DFT results

formula	space group	case	method	remark	result
diamond-cubic Ge	Fd-3m	C on Ge's site next to a vacancy of Ge, at the measured lattice, charge -3, spin 1/2, about Cs symmetry, nucleus: Ge with 4 Ge at 2.45 to 2.46 Å, 5.81 Å from the atom with the most spin	DD-PBE0 on HSE06 geometries	the isotropic part lacks core polarization	a_iso(⁷³Ge) -1.80 MHz; anisotropic ⁷³Ge hyperfine coupling constant b (A∥ = a + 2b) -0.69 MHz
CuPd	#221	tensile axis ∥ [111], all other σ_ij = 0	r2SCAN meta-GGA	past the first instability in r2SCAN	transverse strain ε_[1-10] under an applied tensile strain of 25% -6.0 %